Simulation summary

Task: estimate the r²SCAN molecular dynamics result for the recoil ejection of SiHCl from the surface of HCl/Si(100) at a coverage of 5.1 HCl per nm² (starting from the clean p(2×2) buckled-dimer surface) (single 6.046 eV recoil event, entire SiHCl fragment knocked perpendicularly away from the surface, initially held by 2 Si–Si bonds with its Si atom 1.93 Å lower than the highest atom, lateral cell area 1.18 nm², 0 K).
Answer: gain in potential energy (at 291.97 fs) 4.80 eV